formula & space group & system & theory & result \\
\hline
calcium magnesium nitride & P-3m1, No. 164 & Si incorporated on the N sublattice (SiN), 1 in 12 & GGA-PBEsol & cell spin magnetic moment 1.001 μB; maximum local spin moment 0.191 μB \\
KH$_3$Cu$_2$P$_2$O$_8$F$_2$ & C2/m, No. 12 & neutral vacancy on the H sublattice (VH) (1-fold site), 36-atom cell, from the pure elements & SevenNet-l3i5 (machine-learned potential) & E$_{form}$ 1.52 eV \\